Compound, Space group, Functional, Result
LiNbO3-type zinc metagermanate, "R3c, no. 161", GW (G₀W₀@r²SCAN), calculated E_g^dir 4.19 eV; quasiparticle renormalization factor Z at the VBM 0.78; renormalisation factor Z at the conduction-band minimum 0.83; bandgap calculated with spin–orbit coupling (SOC) 4.18 eV; calculated direct band gap with SOC 4.18 eV
W₆VNb, "P4/mmm, no. 123", r2SCAN, imaginary part of the interband dielectric function at 3 eV 20; imaginary part of the interband dielectric function at 5 eV 22
Sn₂Ag₂ScY, "P3m1, no. 156", r2SCAN, formation energy from the elements -0.6 eV atom⁻¹
MgSbO2Br, P21/m, r²SCAN+rVV10, abs(C_Q) for Sb 380 MHz; highest zero-field quadrupole resonance frequency of the Sb nuclei 113 MHz; bromine electric field gradient (V_zz) 13.9 ×10²¹ V/m²; (V_xx − V_yy)/V_zz at the Br site 0.05; abs(C_Q) for Br 104 MHz; highest zero-field quadrupole resonance frequency of the Br nuclei 52.0 MHz